Computed values

Formula, Space group, System, Method, Remark, Result
Ga4NP2Sb, "P3m1, trigonal", "neutral point defect V_Ga (next to 3 P), 32-atom simulation cell", MS-PBEl, -, mean density of states in a window of roughly ±0.4 eV centred on E_F 0.136 states/eV per atom
V5Cu, "C2/m, monoclinic", -, DFT-PBEsol, -, mean density of states in a window of roughly ±0.4 eV centred on E_F 1.191 states/eV per atom
La4Zr3ScBi2Sb2, "C2, monoclinic", -, DFT-PBEsol, -, mean density of states in a window of roughly ±0.4 eV centred on E_F 1.249 states/eV per atom; frequency of the highest optical mode at Γ in the computed cell 223.8 1/cm
Ni4AuIn, F-43m, "Zn substituting for Au, 1 in 4", rVV10, not the ground state; doubtful, mean density of states in a window of roughly ±0.4 eV centred on E_F 1.155 states/eV per atom
HfV2P, Cmcm, "neutral P vacancy, 24-atom cell", MS-B86bl, -, mean density of states in a window of roughly ±0.4 eV centred on E_F 0.711 states/eV per atom
NbRh, "P4/mmm, tetragonal", -, HSEsol, -, mean density of states in a window of roughly ±0.4 eV centred on E_F 0.701 states/eV per atom
Zr3IrRhAuZn3, "P3, trigonal", "point defect Fe_Ir, 1/6 substitution", DFT (r2SCAN), -, mean density of states in a window of roughly ±0.4 eV centred on E_F 0.598 states/eV per atom
Mg5Pt20Zn14Sn, "I4/m, tetragonal", -, HSE12, doubtful, mean density of states in a window of roughly ±0.4 eV centred on E_F 0.186 states/eV per atom
ScTiSnN, "P-3m1, trigonal", "neutral point defect Sn_Ti, 32-atom simulation cell", r2SCAN+SOC, -, mean density of states in a window of roughly ±0.4 eV centred on E_F 0.441 states/eV per atom
ordered Mg0.5Zn0.5La2, "P4/mmm, tetragonal", "point defect Sn_Mg, 1/4 substitution", HISS, -, mean density of states in a window of roughly ±0.4 eV centred on E_F 1.033 states/eV per atom
Ni2In3, P-3m1, "Ta substituting for In (6-fold site), 1 in 18", r2SCAN+SOC, -, mean density of states in a window of roughly ±0.4 eV centred on E_F 0.363 states/eV per atom
Zr6MnSn2, P-62m, -, HISS, -, mean density of states in a window of roughly ±0.4 eV centred on E_F 0.718 states/eV per atom
PtPd9Bi2, P4/mmm, "neutral Pd vacancy (site 3 of 4), 24-atom cell", hybrid DFT (HSE06), -, mean density of states in a window of roughly ±0.4 eV centred on E_F 0.538 states/eV per atom
CaCo4P2, "P4_2/mnm, tetragonal", "point defect Zr_Ca, 1/4 substitution", TM, -, mean density of states in a window of roughly ±0.4 eV centred on E_F 0.966 states/eV per atom
D019 MoCo3, -, "point defect W_Mo, 25% W doping", TM, -, mean density of states in a window of roughly ±0.4 eV centred on E_F 0.800 states/eV per atom; near-E_F spin polarization 1.15 %; net spin magnetic moment per cell 4.027 μ_B; largest local magnetic moment (spin contribution) 0.422 μ_B
rock-salt HfC, Fm-3m, "Bi substituting for Hf, 1 in 16", hybrid DFT (HSE06), -, mean density of states in a window of roughly ±0.4 eV centred on E_F 0.159 states/eV per atom
Cr2TiW2N5, "P3m1, trigonal", "neutral point defect V_Cr (site 1 of 2), 40-atom simulation cell", DFT-PBEsol, -, mean density of states in a window of roughly ±0.4 eV centred on E_F 0.484 states/eV per atom; near-E_F spin polarization 4.14 %; net spin magnetic moment per cell 2.318 μ_B; largest local magnetic moment (spin contribution) 0.561 μ_B
Y2Sc4Ge3O2, "I4/mmm, tetragonal", "point defect Si_Ge (9-fold site), 16.7% Si doping", r2SCAN+D3(BJ)-ATM, -, mean density of states in a window of roughly ±0.4 eV centred on E_F 0.499 states/eV per atom
NbNi2Al3, "P4/mmm, tetragonal", "neutral point defect V_Nb, 24-atom simulation cell", TM, -, mean density of states in a window of roughly ±0.4 eV centred on E_F 0.476 states/eV per atom
paramontroseite VO2, Pnma, "Pb substituting for V, 12.5% Pb", rMS-RPBEl, -, mean density of states in a window of roughly ±0.4 eV centred on E_F 0.211 states/eV per atom; near-E_F spin polarization 89.18 %; net spin magnetic moment per cell 5 μ_B; largest local magnetic moment (spin contribution) 1.230 μ_B
Ba2CaRuO6, "I4/m, tetragonal", -, HISS, not the ground state, mean density of states in a window of roughly ±0.4 eV centred on E_F 0.006 states/eV per atom; largest local magnetic moment (spin contribution) 1.220 μ_B
Ti6C5F, C2/m, -, HISS, -, mean density of states in a window of roughly ±0.4 eV centred on E_F 0.231 states/eV per atom
PdAl, "P2_13, cubic", -, r2SCAN-L, -, mean density of states in a window of roughly ±0.4 eV centred on E_F 0.277 states/eV per atom
Heusler MnFe2Si, -, -, DFT (LDA), -, mean density of states in a window of roughly ±0.4 eV centred on E_F 0.876 states/eV per atom; near-E_F spin polarization 79.59 %; largest local magnetic moment (spin contribution) 2.257 μ_B
Ca7Sn2GeN2, "Cmmm, orthorhombic", "neutral point defect Sn_Ca (site 1 of 4), 24-atom simulation cell", MS1, -, mean density of states in a window of roughly ±0.4 eV centred on E_F 0.207 states/eV per atom
PtAu2Zn, "I-4m2, tetragonal", -, hybrid DFT (HSE06), -, mean density of states in a window of roughly ±0.4 eV centred on E_F 0.208 states/eV per atom
ScPd5As, "P4/mmm, tetragonal", "point defect Si_As, 1/4 substitution", DFT (r2SCAN), -, mean density of states in a window of roughly ±0.4 eV centred on E_F 0.216 states/eV per atom
SrRhF6, R-3m, "neutral H interstitial, 24-atom cell", DFT-PBEsol, -, mean density of states in a window of roughly ±0.4 eV centred on E_F 0.604 states/eV per atom; near-E_F spin polarization -40.92 %; net spin magnetic moment per cell 2 μ_B; largest local magnetic moment (spin contribution) 0.518 μ_B
PtAu4Ag, Cmmm, -, r2SCAN+SOC, -, mean density of states in a window of roughly ±0.4 eV centred on E_F 0.308 states/eV per atom
rock-salt ScSe, -, -, optB88-vdW, -, mean density of states in a window of roughly ±0.4 eV centred on E_F 0.641 states/eV per atom
MgIn2P2, "P6_3/mmc, hexagonal", "point defect As_P, 1/16 substitution", DFT (r2SCAN), -, mean density of states in a window of roughly ±0.4 eV centred on E_F 0.046 states/eV per atom
Ru6Al5P, Immm, -, r2SCAN+D3(BJ)-ATM, -, mean density of states in a window of roughly ±0.4 eV centred on E_F 0.546 states/eV per atom